First-principles data

splitting of Mo(CH₂CHCHCH₂)(CH₂CHCCH₂)* into co-products Mo(CH₂CHCHCH₂)* and CH₂CHCCH₂* on the (110) face of molybdenum was studied in optB88-vdW//rev-vdW-DF2 (remark: the same calculation in rev-vdW-DF2 missed its lab check; the barrier may be far too high, as the path may not begin at the reactant's lowest pose), where its forward activation barrier from the adsorbed reactant equals 1.07 eV. Within r2SCAN+rVV10//rev-vdW-DF2, CH₃OH* → CH₃O* + H* on EtCp-precovered Ru(0001) (1.9 EtCp/nm²) (1.59 nm² cell) (remark: the same calculation in rev-vdW-DF2 missed its lab check on clean surfaces' barriers) is found to have a forward activation barrier from the adsorbed reactant of 0.55 eV and an E_a of the reverse step, with the products adsorbed apart as the reference of 1.43 eV.